First-principles data

- K2Sn3Te5 (No. 12): r²SCAN+SOC (remark: doubtful: it includes the strain energy of another functional's geometry) formation energy -0.58 eV per atom
- BaSrHfS4 (No. 11): r2SCAN formation energy -2.14 eV per atom
- TiRh2Au6 (Immm): r2SCAN formation energy -0.14 eV per atom
- CaY4Rh5 (P4/mmm): HSE06 (remark: doubtful: it includes the strain energy of another functional's geometry) formation energy -0.93 eV per atom
- Ti3Ru (No. 123): rVV10 (remark: doubtful: it includes the strain energy of another functional's geometry) formation energy -0.35 eV per atom
- MgSc2Pd3 (No. 123): r2SCAN formation energy -0.87 eV per atom
- BaMg (No. 123): rMS-RPBEl formation energy -0.04 eV per atom
- MoReS4 (No. 7): WC (remark: doubtful: it includes the strain energy of another functional's geometry) formation energy -0.67 eV per atom
- Hg4TeSO8 (P2): PBEsol (remark: doubtful: it includes the strain energy of another functional's geometry) formation energy -0.69 eV per atom
- ScPtPdIn (No. 216): r2SCAN formation energy -0.99 eV per atom
- LaY4As5 (No. 12): rMS-RPBEl (remark: doubtful: it includes the strain energy of another functional's geometry) formation energy -1.61 eV per atom
- IrRhNi2 (No. 119): HSE06 (remark: doubtful: it includes the strain energy of another functional's geometry) formation energy 0.10 eV per atom